Simulation summary

[r2SCAN+rVV10] Z-phase CrNNb, -0.5% [110] uniaxial strain: electronic DOS in a window of about ±0.2 eV centered on the Fermi energy = 0.362 states/eV per atom
[HSE06+D3] C₄H₉PO₄Te [Pc, monoclinic]: D_calc = 2.043 g/cm³, average distance from each atom to its closest neighbor = 1.262 Å, cell length a = 7.754 Å, b lattice parameter = 5.229 Å, unit-cell parameter c = 13.19 Å, ∠(a, c) of the conventional cell = 121.8 deg
[HSE06 hybrid DFT] BeCu₂PbTe₄ [C2, monoclinic]: calculated electronic band gap = 0.0 eV
[r2SCAN+rVV10] HgO₆Sn₂Zn₃ [P4mm, tetragonal]: electronic DOS in a window of about ±0.4 eV centered on the Fermi energy = 0.180 states/eV per atom
[HSE06 hybrid DFT] antiperovskite Ca3SnO [Pm-3m], +1.5% uniaxial strain along [111], other dimensions held: average distance from each atom to its closest neighbor = 2.626 Å, shortest Sn nearest-neighbour distance = 3.417 Å, distance from Sn to its farthest first-shell neighbor = 3.451 Å
[DFT (PBEsol)] Zr2Ti2Hg [Cmmm]: mean atomic volume = 19 Å³/atom
[B3LYP] cesium lead iodide [Cmcm, orthorhombic], +1.6% biaxial (001) strain at constant perpendicular cell length: strong-absorption onset (α = 10 μm⁻¹) = 3.724 eV, reflectivity R(λ = 589 nm) = 13.83 %, n at 589 nm = 2.184, k at 589 nm = 0.000, n at 193 nm = 1.050, k at 193 nm = 0.922 [measured: unstrained CsPbI3 (phase not stated): refractive index = 2.46 (at 435 nm)]
[DFT (PBEsol)] Ag2Te2O7 [Imma], +0.75% biaxial strain in the (001) plane: calculated electronic band gap = 0.0 eV
[SevenNet-l3i5 (machine-learned potential)] AlCu₂GaY [I4mm, tetragonal]: frequency of the lowest Γ-point optical mode (negative values denote imaginary frequencies) = 52.51 1/cm
[r2SCAN meta-GGA] AsP₃Pd₂Sr [Imm2, orthorhombic], +1.6% biaxial (010) strain at constant perpendicular cell length: average distance from each atom to its closest neighbor = 2.431 Å, shortest As nearest-neighbour distance = 2.309 Å, distance from As to its farthest first-shell neighbor = 2.552 Å
[DFT (PBEsol)] Al₂Ir₃Ta [P4/mmm, tetragonal]: mean atomic volume = 14 Å³/atom
[DFT (PBEsol)] Al₃Hf₂Zr₂ [P6/mmm, hexagonal]: electronic DOS in a window of about ±0.2 eV centered on the Fermi energy = 0.534 states/eV per atom
[PET-OMat-S (machine-learned potential)] Ag₂CuNiSn₂ [Immm, orthorhombic]: frequency of the lowest Γ-point optical mode (negative values denote imaginary frequencies) = 59.82 1/cm
[DFT (PBEsol)] MgSSeZn [Pm, monoclinic], (001) biaxial strain, ε = +0.8%: mean atomic volume = 23 Å³/atom
[rSCAN] O₄RuTl₄ [C2/m, monoclinic]: electronic DOS in a window of about ±0.2 eV centered on the Fermi energy = 0.268 states/eV per atom, spin polarization around the Fermi energy = 80.31 %, maximum atom-resolved spin moment = 1.648 μ_B
[DFT-LDA] Rh2CuNiAl2 [Cmcm] (remark: doubtful: it includes the strain energy of another functional's geometry): E_form = -0.2 eV atom⁻¹
[optB88-vdW] H₆NiPb [R-3m, rhombohedral]: conduction-band effective mass = 0.38 m₀
[r2SCAN meta-GGA] MoNbTaW [F-43m, cubic]: cell length a = 6.444 Å, D_calc = 13.74 g/cm³, average distance from each atom to its closest neighbor = 2.791 Å [measured: MoNbTaW (bcc, Im-3m): density = 13.75 g/cm³ (as-cast, near-equiatomic)]
[DFT (PBEsol)] AgAu₃ [Pmm2, orthorhombic] (remark: doubtful): electronic DOS in a window of about ±0.2 eV centered on the Fermi energy = 0.319 states/eV per atom
[DFT-LDA] Ge₃Si₄Sn [Cmm2, orthorhombic] (remark: doubtful: it includes the strain energy of another functional's geometry): E_form = 0.1 eV atom⁻¹
[DFT (PBEsol)] Au₄CeGaZn [I-4m2, tetragonal]: cell length a = 6.944 Å, unit-cell parameter c = 5.321 Å, D_calc = 13.76 g/cm³, average distance from each atom to its closest neighbor = 2.761 Å
[DFT-LDA] AlPt₆Y₂ [C2/m, monoclinic]: electronic DOS in a window of about ±0.2 eV centered on the Fermi energy = 0.439 states/eV per atom
[rMS-RPBEl] A15 trimolybdenum silicide [Pm-3n, cubic], (001) biaxial strain, ε = +1.5%: reflectivity R(λ = 589 nm) = 59.29 %, n at 589 nm = 4.453, k at 589 nm = 3.744, n at 193 nm = 1.744, k at 193 nm = 2.837
[HSE06 hybrid DFT] IrPd5Si3 [I-4m2]: E_form = -0.8 eV atom⁻¹
[DFT (PBEsol)] Cr3Fe5 [Cmmm], +2% biaxial strain in the (001) plane (remark: doubtful): mean atomic volume = 11 Å³/atom
[MS-B86bl] Sn3SeTe2 [I4/mmm], +1.5% uniaxial strain along [001], other dimensions held: strain energy per atom = 2.491 meV atom⁻¹, applied uniaxial stress (σ > 0 for tension) = 1.704 GPa
[r2SCAN meta-GGA] Sc2CuO4 [I4/mmm]: E_form = -2.8 eV atom⁻¹
[MACE-MPA-0 (machine-learned potential)] Al₄As₃GaN₂ [I-4m2, tetragonal] (remark: doubtful: it relaxed to a cell whose proportions differ from the given one's by over 8%): mean atomic volume = 18 Å³/atom
[HSE06 hybrid DFT] In₂O₇Ti₂ [C2/m, monoclinic], (001) biaxial strain, ε = -1%: calculated electronic band gap = 4.9 eV
[r2SCAN+rVV10] GeSi₃Ti₄ [P2/m, monoclinic]: calculated electronic band gap = 0.0 eV
[MS-PBEl] Co₄GaY₄ [C2/m, monoclinic]: mean atomic volume = 19 Å³/atom
[SCAN0] MgCd5SeTe5 [P3m1]: calculated direct band gap = 2.389 eV